HfZr2 [No. 191], -1.5% biaxial strain in the (0001) plane by SevenNet-l3i5 (machine-learned potential) (remark: without LO-TO splitting) => top zone-centre optical mode 163 1/cm
CaCdGa3 [No. 119] by HSE12 (remark: without LO-TO splitting) => top zone-centre optical mode 251 1/cm
HfZrSe2Te2 [No. 8], +3% biaxial strain in the (100) plane, other dimensions held by rVV10 (remark: without LO-TO splitting) => top zone-centre optical mode 200 1/cm
La4Se3O4 [Amm2], -0.8% biaxial strain in the (010) plane by r2SCAN meta-GGA (remark: without LO-TO splitting) => top zone-centre optical mode 479 1/cm